C10H13ClN4O5S2 (P-1, no. 2)
functional: r²SCAN+rVV10
energy spacing of the two uppermost valence bands: 0.00 eV